- tetragonal Pd2Pt5Mg (100) surface [I4/mmm, no. 139], 9.7 Å film: HSE12 (remark: doubtful: the k-mesh, or the interpolation on it, may be too coarse) average DOS within approximately ±0.2 eV of the Fermi level 0.581 states/eV per atom
- tetragonal Pd2Ca4N [I4/mmm, no. 139]: rev-vdW-DF2 average DOS within approximately ±0.2 eV of the Fermi level 0.495 states/eV per atom
- monoclinic Bi2OS2 [C2/m, no. 12]: r2SCAN meta-GGA mean bond length at the Bi site for 3-fold coordination 2.450 Å
- NpO2F2 [R-3m]: LDA+U net magnetization 0.20 Bohr magnetons per atom
- orthorhombic AlPtLu [Pnma, no. 62]: HSE06 hybrid DFT average DOS within approximately ±0.4 eV of the Fermi level 0.339 states/eV per atom
- tetragonal TaZr2Ge2 (100) surface [P4/mbm, no. 127], 10.4 Å film: HSE06 hybrid DFT theoretical energy gap 0.00 eV
- Ag2CdSnSe4 [Pm], neutral Cd-on-Sn antisite, 32-atom cell, from the pure elements: r2SCAN meta-GGA ΔEf 0.09 eV
- tetragonal Pt3Rh [P4/mmm, no. 123]: TASK theoretical energy gap 0.00 eV
- full-Heusler SnNi2Hf [Fm-3m, no. 225], Ta_Hf, 1 in 8: HSE06 hybrid DFT (remark: doubtful) substitution energy 1.05 eV
- Bi2S2Se, neutral V_Se in a sheet, 35-atom cell: HSE06 hybrid DFT EA 4.83 eV
- orthorhombic AuCu5Pt4Ba2 [Cmmm, no. 65]: r2SCAN meta-GGA volume per atom 18.4 Å3/atom
- tetragonal W6Ta [I4/mmm, no. 139]: DFT (PBEsol) (remark: without LO-TO splitting) highest Γ-point phonon frequency 211 cm⁻¹